Simulation summary

half-Heusler IrTiAs; r²SCAN; mean electron mass 0.24 m_e
monoclinic CsPdBr3 (cesium palladium bromide) (space group C2/m); r²SCAN (remark: doubtful); mean electron mass 2.95 m_e
tetragonal AlB2N2P (space group I-4m2); LDA; mean electron mass 0.35 m_e
Sn2Ge3Si3 (space group Amm2); HSE06; mean electron mass 0.11 m_e
rhombohedral HfZrSnS6 (hafnium zirconium tin sulfide) (space group R3); r2SCAN+D3(BJ); mean electron mass 0.58 m_e
BeCd3STe3 (space group P3m1); r²SCAN; mean electron mass 0.16 m_e
tetragonal HgCuAgSiTe4 (space group I-4); HSEsol; mean electron mass 0.08 m_e
BaSr3SSe3 (space group Pmmm); r²SCAN (remark: doubtful); mean electron mass 0.41 m_e